First-principles data

Compound; Space group; Functional; Result
LaAuSn2 intermetallic; P21/m, #11; r2SCAN; "interband part of Im ε(ω) at a photon energy of 0.5 eV 45; interband part of Im ε(ω) at a photon energy of 0.75 eV 35; interband part of Im ε(ω) at a photon energy of 1 eV 36; interband part of Im ε(ω) at a photon energy of 1.25 eV 35; interband part of Im ε(ω) at a photon energy of 1.5 eV 28; interband part of Im ε(ω) at a photon energy of 2 eV 24"
thallium silver protactinium selenide (Tl3Ag2PaSe6); C2/m, #12; r²SCAN+rVV10; "interband part of Im ε(ω) at a photon energy of 0.5 eV 17; interband part of Im ε(ω) at a photon energy of 0.75 eV 13; interband part of Im ε(ω) at a photon energy of 1 eV 9.4; interband part of Im ε(ω) at a photon energy of 1.25 eV 7.0; interband part of Im ε(ω) at a photon energy of 1.5 eV 6.7; interband part of Im ε(ω) at a photon energy of 2 eV 9.5"
Ti2TaAg intermetallic; P4/mmm, #123; r2SCAN; "interband part of Im ε(ω) at a photon energy of 0.5 eV 81; interband part of Im ε(ω) at a photon energy of 0.75 eV 54; interband part of Im ε(ω) at a photon energy of 1 eV 42; interband part of Im ε(ω) at a photon energy of 1.25 eV 47; interband part of Im ε(ω) at a photon energy of 1.5 eV 35; interband part of Im ε(ω) at a photon energy of 2 eV 21"
MgZr2Rh4Zn intermetallic; R-3m, #166; r2SCAN; "interband part of Im ε(ω) at a photon energy of 0.5 eV 62; interband part of Im ε(ω) at a photon energy of 0.75 eV 64; interband part of Im ε(ω) at a photon energy of 1 eV 56; interband part of Im ε(ω) at a photon energy of 1.25 eV 41; interband part of Im ε(ω) at a photon energy of 1.5 eV 23; interband part of Im ε(ω) at a photon energy of 2 eV 9.7"
Y2CBi; P63/mmc; r2SCAN; "interband part of Im ε(ω) at a photon energy of 0.5 eV 24; interband part of Im ε(ω) at a photon energy of 0.75 eV 28; interband part of Im ε(ω) at a photon energy of 1 eV 25; interband part of Im ε(ω) at a photon energy of 1.25 eV 10; interband part of Im ε(ω) at a photon energy of 1.5 eV 11; interband part of Im ε(ω) at a photon energy of 2 eV 14"
TiCu2Zn intermetallic; P4/mmm, #123; r2SCAN; "interband part of Im ε(ω) at a photon energy of 0.5 eV 49; interband part of Im ε(ω) at a photon energy of 0.75 eV 40; interband part of Im ε(ω) at a photon energy of 1 eV 25; interband part of Im ε(ω) at a photon energy of 1.25 eV 15; interband part of Im ε(ω) at a photon energy of 1.5 eV 10; interband part of Im ε(ω) at a photon energy of 2 eV 8.7"
Sc4PtZn3 intermetallic; P4/mmm, #123; r2SCAN; "interband part of Im ε(ω) at a photon energy of 3 eV 9.5; interband part of Im ε(ω) at a photon energy of 5 eV 11"
CaCuAg2Al2 intermetallic; Cmmm, #65; r2SCAN; "interband part of Im ε(ω) at a photon energy of 0.5 eV 55; interband part of Im ε(ω) at a photon energy of 0.75 eV 49; interband part of Im ε(ω) at a photon energy of 1 eV 42; interband part of Im ε(ω) at a photon energy of 1.25 eV 21; interband part of Im ε(ω) at a photon energy of 1.5 eV 13; interband part of Im ε(ω) at a photon energy of 2 eV 12"
CaPdAu intermetallic; Imma, #74; r2SCAN; "interband part of Im ε(ω) at a photon energy of 3 eV 7.4; interband part of Im ε(ω) at a photon energy of 5 eV 4.2"
ZrRhPdZn intermetallic; F-43m, #216; r2SCAN; "interband part of Im ε(ω) at a photon energy of 0.5 eV 83; interband part of Im ε(ω) at a photon energy of 0.75 eV 29; interband part of Im ε(ω) at a photon energy of 1 eV 30; interband part of Im ε(ω) at a photon energy of 1.25 eV 15; interband part of Im ε(ω) at a photon energy of 1.5 eV 14; interband part of Im ε(ω) at a photon energy of 2 eV 10"
Pd4CuAg3 intermetallic; I4/mmm, #139; r2SCAN; "interband part of Im ε(ω) at a photon energy of 3 eV 9.6; interband part of Im ε(ω) at a photon energy of 5 eV 4.6"
orthorhombic PtSi; Pnma; r2SCAN; "interband part of Im ε(ω) at a photon energy of 3 eV 18; interband part of Im ε(ω) at a photon energy of 5 eV 12"
TiVMnFe; F-43m; r2SCAN; "interband part of Im ε(ω) at a photon energy of 0.5 eV 63; interband part of Im ε(ω) at a photon energy of 0.75 eV 45; interband part of Im ε(ω) at a photon energy of 1 eV 31; interband part of Im ε(ω) at a photon energy of 1.25 eV 26; interband part of Im ε(ω) at a photon energy of 1.5 eV 23; interband part of Im ε(ω) at a photon energy of 2 eV 20"
Ca2InSbP; P21/m, #11; r²SCAN+rVV10; "interband part of Im ε(ω) at a photon energy of 3 eV 10; interband part of Im ε(ω) at a photon energy of 5 eV 8.1"
Mg3TiPt12; P4/mmm; r2SCAN; "interband part of Im ε(ω) at a photon energy of 3 eV 16; interband part of Im ε(ω) at a photon energy of 5 eV 4.8"
calcium silver germanide (Ca6Ag5Ge); Cmmm, #65; r2SCAN; "interband part of Im ε(ω) at a photon energy of 0.5 eV 48; interband part of Im ε(ω) at a photon energy of 0.75 eV 57; interband part of Im ε(ω) at a photon energy of 1 eV 41; interband part of Im ε(ω) at a photon energy of 1.25 eV 24; interband part of Im ε(ω) at a photon energy of 1.5 eV 13; interband part of Im ε(ω) at a photon energy of 2 eV 7.4"
SrIr2In2 intermetallic; P21/m, #11; r2SCAN; "interband part of Im ε(ω) at a photon energy of 3 eV 9.5; interband part of Im ε(ω) at a photon energy of 5 eV 4.3"
ScAu2Sn intermetallic; Fm-3m, #225; r2SCAN; "interband part of Im ε(ω) at a photon energy of 0.5 eV 32; interband part of Im ε(ω) at a photon energy of 0.75 eV 28; interband part of Im ε(ω) at a photon energy of 1 eV 35; interband part of Im ε(ω) at a photon energy of 1.25 eV 46; interband part of Im ε(ω) at a photon energy of 1.5 eV 34; interband part of Im ε(ω) at a photon energy of 2 eV 18"
strontium iridium copper carbide (Sr2IrCuC); P4/mmm, #123; r2SCAN; "interband part of Im ε(ω) at a photon energy of 0.5 eV 7.7; interband part of Im ε(ω) at a photon energy of 0.75 eV 3.6; interband part of Im ε(ω) at a photon energy of 1 eV 6.2; interband part of Im ε(ω) at a photon energy of 1.25 eV 14; interband part of Im ε(ω) at a photon energy of 1.5 eV 18; interband part of Im ε(ω) at a photon energy of 2 eV 14"
Ag5Zn intermetallic; P4/mmm, #123; r2SCAN; "interband part of Im ε(ω) at a photon energy of 3 eV 1.7; interband part of Im ε(ω) at a photon energy of 5 eV 3.8"
U2Co2In intermetallic; P4/mbm, #127; r2SCAN; "interband part of Im ε(ω) at a photon energy of 0.5 eV 93; interband part of Im ε(ω) at a photon energy of 0.75 eV 54; interband part of Im ε(ω) at a photon energy of 1 eV 39; interband part of Im ε(ω) at a photon energy of 1.25 eV 34; interband part of Im ε(ω) at a photon energy of 1.5 eV 33; interband part of Im ε(ω) at a photon energy of 2 eV 27"
gold zinc antimonide (Au5ZnSb); P4/mmm, #123; r2SCAN; "interband part of Im ε(ω) at a photon energy of 3 eV 6.4; interband part of Im ε(ω) at a photon energy of 5 eV 4.9"
bismuth scandium selenide (BiScSe2); R-3m, #166; r²SCAN+rVV10; "interband part of Im ε(ω) at a photon energy of 3 eV 13; interband part of Im ε(ω) at a photon energy of 5 eV 6.9"
yttrium silver silicide (YAg4Si2); Cmmm, #65; r2SCAN; "interband part of Im ε(ω) at a photon energy of 3 eV 11; interband part of Im ε(ω) at a photon energy of 5 eV 7.0"